## *SiI4 → *SiI3 + *I on TaSi2(10-12) (Si-terminated)
r²SCAN+rVV10//rev-vdW-DF2 results
remark: the same calculation in rev-vdW-DF2 missed its lab check; it probably has a faster way to split
activation barrier from the adsorbed reactant: 0.09 eV
energy of the transition state relative to the gas-phase reactant: -0.66 eV

## hydroxylated monoclinic ZrO2(-111), with 4.5 bridging OH per nm², I atom (no bond to the surface; accepting 3 H bonds from O) of reacted SiH2I2 (split into SiH2 (on O and Zr), I (on Zr) and I (with no bond to the surface)), coverage 0.75 per nm²
r²SCAN on r²SCAN+rVV10 geometries results
remark: other products may be lower
Bader charge of I (ground state): -0.69 e
Bader charge of I (with the core hole, counting its charge): 0.09 e
adsorbate's gain of Bader electrons with the core hole (which overstates the charge transfer): 0.23